First-principles data

GGA-PBE gives orthorhombic NbW2Mo(010) surface (Imm2) (9.1-Å-thick slab) a vacuum work function of 4.57 eV.
LAK gives monoclinic Mg2Ge2As3P (C2) a direction-averaged hole mass mh (harmonic mean) of 0.246 m₀.
PBE+D3(BJ) predicts that a freestanding sheet of monoclinic Sn5S7Se3 (Cm) (1L) (remark: doubtful) has an electron affinity (EA) of 5.22 eV.
GGA-PBE predicts that tetragonal Pb2ZrTiO6 (I4/m) has a density of 8.030 g/cm3, an avg. NN distance rNN of 2.136 angstrom, a lattice constant a of 5.726 angstrom, a c-axis length of 8.194 angstrom and a mean interatomic distance between lead and its 12 nearest neighbouring atoms of 2.880 angstrom.